DFT results

According to LAK, a substitutional silver impurity (Ag_{Bi}) in rhombohedral elemental bismuth [R-3m, #166] (site fraction 1/32) has a density of states within about 0.4 eV of the Fermi energy of 0.263 states/eV per atom.

At the HSE06 hybrid DFT level, V5Mo [P-3m1] shows a density of states within about 0.4 eV of the Fermi energy of 1.063 states/eV per atom.

According to r2SCAN+D3(BJ), rhodium replacing silicon (Rh_{Si}) in A15 trimolybdenum silicide (site fraction 1/8) has a density of states within about 0.4 eV of the Fermi energy of 0.497 states/eV per atom.

At the HSE12s level, a neutral vacancy on the platinum sublattice (V_{Pt}) in TiWCoPt [Pmmm, #47] (32-atom simulation cell) shows a density of states within about 0.4 eV of the Fermi energy of 0.639 states/eV per atom.

At the WC level, ruthenium replacing cobalt (Ru_{Co}) (site 2 of 4) in Rh3Co7 [P-6m2, #187] (Ru doping level: 14.3%) shows a density of states within about 0.4 eV of the Fermi energy of 1.237 states/eV per atom, a spin polarization near the Fermi level of -10.78 %, a net spin magnetic moment per cell of 11.19 μ_B and a largest atomic spin magnetic moment of 1.837 μ_B.

According to DFT (PBEsol), phosphorus replacing tellurium (P_{Te}) (site 1 of 2) in Y8GaTe4S3 [R-3m, #166] (site fraction 1/8) has a density of states within about 0.4 eV of the Fermi energy of 0.393 states/eV per atom.

According to r2SCAN meta-GGA, a neutral vacancy on the palladium sublattice (V_{Pd}) in Y2Pt2Pd4B [I4/mmm, #139] (36-atom simulation cell) has a density of states within about 0.4 eV of the Fermi energy of 0.324 states/eV per atom.

According to r2SCAN-L, Te substituting for P (9-fold site) in MgCo6P4 [P-6m2] (1 in 12) has a density of states within about 0.4 eV of the Fermi energy of 0.629 states/eV per atom.

According to DFT (PBEsol), Hf2Nb2Ta3TiC8 [P1] has a density of states within about 0.4 eV of the Fermi energy of 0.302 states/eV per atom, a highest zone-center phonon frequency of the computed cell of 717.2 cm-1 and a mixing energy relative to HfNbTi2C4 and HfNbTa2C4 in the C2/m structure of -11.53 meV atom⁻¹.

According to optB88-vdW, Au2AgInSb [P3m1, #156] has a density of states within about 0.4 eV of the Fermi energy of 0.378 states/eV per atom.

According to r2SCAN meta-GGA, neutral hydrogen in an interstitial position (H_{i}) in ScV2AlO6 [R3, #146] (40-atom simulation cell) (remark: doubtful: the cells may differ in a second way, such as a distortion that only some of them made, so their differences needn't come from the stated change) has a density of states within about 0.4 eV of the Fermi energy of 0.221 states/eV per atom.

At the HSE06+D3(BJ) level, tellurium replacing tantalum (Te_{Ta}) (site 2 of 2) in 6R-tantalum(IV) selenide (site fraction 1/8) shows a density of states within about 0.4 eV of the Fermi energy of 0.372 states/eV per atom.

According to r2SCAN meta-GGA, a neutral Ta vacancy in TaNi9Si2 [P4/mmm] (48-atom cell) has a density of states within about 0.4 eV of the Fermi energy of 0.653 states/eV per atom.

At the DFT-LDA level, bromine replacing sulfur (Br_{S}) (site 1 of 4) in TiMo3S4Se4 [P3m1, #156] (site fraction 1/16) shows a density of states within about 0.4 eV of the Fermi energy of 0.288 states/eV per atom.

According to DFT (PBEsol), Bi substituting for Mo (site 2 of 2) in HfNb3Mo2N6 [P3m1] (1 in 8) has a density of states within about 0.4 eV of the Fermi energy of 0.365 states/eV per atom.

At the r2SCAN meta-GGA level, Ti5ZnAl4 [P4/mmm, #123] shows a density of states within about 0.4 eV of the Fermi energy of 0.828 states/eV per atom.